NbPd₂ intermetallic, film with its surfaces parallel to the (010) planes, about 10 Å thick, with Ni for the outermost Pd; HSE12; calculated band gap 0.0 eV
rubidium lithium aluminum hydride Rb₂LiAlH₆ (Fm3̄m); HISS; calculated smallest direct gap 4.311 eV
iron nickel silicide FeNi₁₄Si (P4/mmm), neutral hydrogen at an interstitial site, 32-atom cell; r2SCAN; density of states within about 0.4 eV of the Fermi level 0.946 states/eV per atom; spin polarisation near the Fermi level -62.97 %; net spin moment of the cell 22.36 μB; largest spin moment on one atom 3.138 μB
Cs2InCrI3Cl3 (Fmm2); LDA; largest spin moment on one atom 3.283 μB
cadmium bismuth lead oxide CdBi₂PbO₆ (R3), substitutional phosphorus on the oxygen site (site 1 of 2), 1 in 24; PBEsol; net spin moment of the cell 1 μB; largest spin moment on one atom 0.254 μB
Y2MnAsO8 (I-4m2), (100) surface, 3.5 Å film; PBEsol; electron affinity 4.6 eV
yttrium indium selenide Y₄InSe₃ (I4/mmm); PET-MAD-S 1.6 (machine-learned potential); formation energy -1.7 eV/atom
Fe₃Ni₅ intermetallic (R3m), (112̄0) face, 6.2 Å film; r2SCAN; calculated band gap 0.0 eV
La5Ag2Sb (I4/mcm); HSE12; density of states within about 0.4 eV of the Fermi level 0.834 states/eV per atom
SiGeN4 (P21/c); r2SCAN; volume 8 Å³/atom
sodium nickel oxide Na₂NiO₂ (Cmc2₁), neutral nickel vacancy, 30-atom cell, from the pure elements; PBEsol; formation energy 2.1 eV
ZrIr₅ intermetallic (P2/m); r2SCAN; volume 15 Å³/atom